formula	space group	system	method	result
monoclinic AlNbO<sub>4</sub>	-	(001) in-plane biaxial strain of -4.5%	SevenNet-l3i5 (machine-learned potential)	strain energy 54.93 meV atom⁻¹; average of the two in-plane principal stresses (tension taken as positive) -16.39 GPa
wadsleyite (Mg<sub>2</sub>SiO<sub>4</sub>)	-	+1% axial strain along [001] at fixed cross-section	PBEsol	strain energy 0.623 meV atom⁻¹; uniaxial stress σ (positive in tension) 2.498 GPa
T′-La<sub>2</sub>CuO<sub>4</sub>	I4/mmm	+1.5% uniaxial strain parallel to [100]	PET-OMAD-S (machine-learned potential)	strain energy 2.165 meV atom⁻¹; uniaxial stress σ (positive in tension) 3.171 GPa
trigonal Al<sub>3</sub>P<sub>2</sub>As	P3m1	(0001) in-plane biaxial strain of +2.4%	GFN1-xTB (tight binding)	strain energy 10.46 meV atom⁻¹; average of the two in-plane principal stresses (tension taken as positive) 3.116 GPa
hexagonal GeSb<sub>2</sub>Te<sub>4</sub>	R-3m	under +5.4% shear between [11-20] and [1-100]	PET-OMAD-S (machine-learned potential)	strain energy 4.397 meV atom⁻¹; shearing stress 0.926 GPa
HgZnTe2	R3m	+1.5% shear strain between [1-100] and [0001]	PBEsol	strain energy 0.345 meV atom⁻¹; shearing stress 0.237 GPa
monoclinic GaAlAs<sub>2</sub>	Cm	(100) in-plane biaxial strain of -0.8%	GFN1-xTB (tight binding)	strain energy 1.236 meV atom⁻¹; average of the two in-plane principal stresses (tension taken as positive) -1.102 GPa
hexagonal diamond (C)	-	(0001) in-plane biaxial strain of -1%	MACE-MPA-0 (machine-learned potential)	strain energy 4.581 meV atom⁻¹; average of the two in-plane principal stresses (tension taken as positive) -12.95 GPa
tetragonal Fe<sub>3</sub>Co<sub>2</sub>Ni	P4/mmm	under +3.6% shear between [100] and [001]	MACE-MPA-0 (machine-learned potential)	strain energy 6.275 meV atom⁻¹; shearing stress 4.765 GPa
orthorhombic La<sub>2</sub>NCl<sub>3</sub>	Ibam	(001) in-plane biaxial strain of -0.5%	PET-MAD-S 1.6 (machine-learned potential)	strain energy 0.318 meV atom⁻¹; average of the two in-plane principal stresses (tension taken as positive) -0.426 GPa
tetragonal ZnSe	P4/nmm	(001) in-plane biaxial strain of +1.5%	PET-MAD-S 1.6+D3(BJ) (machine-learned potential)	strain energy 1.932 meV atom⁻¹; average of the two in-plane principal stresses (tension taken as positive) 0.911 GPa
orthorhombic Fe<sub>4</sub>Ni	Fmmm	(001) in-plane biaxial strain of +1%	MACE-MPA-0 (machine-learned potential)	strain energy 2.377 meV atom⁻¹; average of the two in-plane principal stresses (tension taken as positive) 3.165 GPa
coesite (SiO<sub>2</sub>)	-	ε<sub>biax</sub> = +2.25% in the (001) plane, all other strains zero	BKS (force field)	strain energy 11.23 meV atom⁻¹; average of the two in-plane principal stresses (tension taken as positive) 6.805 GPa
β-Sn<sub>3</sub>N<sub>4</sub>	P6<sub>3</sub>/m	ε<sub>biax</sub> = -3% in the (0001) plane, all other strains zero	PBE	strain energy 24.10 meV atom⁻¹; average of the two in-plane principal stresses (tension taken as positive) -7.787 GPa
In2SeS	-	sheet, +1.5% biaxial strain in its plane	PET-OMat-S+D3(BJ) (machine-learned potential)	strain energy 3.298 meV atom⁻¹; mean normal membrane stress (tension positive) 1.002 N/m
cubic Te	Pm-3m	ε<sub>biax</sub> = +1.5% in the (110) plane, all other strains zero	MACE-MPA-0 (machine-learned potential)	strain energy 4.074 meV atom⁻¹; average of the two in-plane principal stresses (tension taken as positive) 1.308 GPa
zinc-blende InSb	F-43m	-2% biaxial strain in the (111) plane	PBE	strain energy 7.472 meV atom⁻¹; average of the two in-plane principal stresses (tension taken as positive) -1.702 GPa
hexagonal WN<sub>2</sub>	P-6m2	-1% uniaxial strain parallel to [1-100]	PBEsol	strain energy 1.575 meV atom⁻¹; uniaxial stress σ (positive in tension) -5.428 GPa
rhombohedral CuAlC<sub>2</sub>O<sub>6</sub>	R-3	ε<sub>biax</sub> = +1.5% in the (0001) plane, all other strains zero	r2SCAN	strain energy 4.416 meV atom⁻¹; average of the two in-plane principal stresses (tension taken as positive) 5.009 GPa
hexagonal TaMoCo<sub>6</sub>	P-6m2	ε<sub>biax</sub> = -2.25% in the (0001) plane, all other strains zero	PET-OMat-S (machine-learned potential)	strain energy 22.45 meV atom⁻¹; average of the two in-plane principal stresses (tension taken as positive) -14.49 GPa
tetragonal TiSiO<sub>4</sub>	I-4	(110) in-plane biaxial strain of +0.5%	PBE	strain energy 0.234 meV atom⁻¹; average of the two in-plane principal stresses (tension taken as positive) 0.419 GPa
monoclinic EuGaO<sub>3</sub>	C2/m	+0.8% uniaxial strain parallel to [100]	PET-OMat-S (machine-learned potential)	strain energy 0.306 meV atom⁻¹; uniaxial stress σ (positive in tension) 0.834 GPa
CoNiSi4	P4/mmm	-4.5% biaxial strain in the (001) plane	GFN1-xTB (tight binding)	strain energy 11.69 meV atom⁻¹; average of the two in-plane principal stresses (tension taken as positive) -2.059 GPa
InN	-	(10-10) in-plane biaxial strain of +1%	GFN1-xTB (tight binding)	strain energy 1.362 meV atom⁻¹; average of the two in-plane principal stresses (tension taken as positive) 1.248 GPa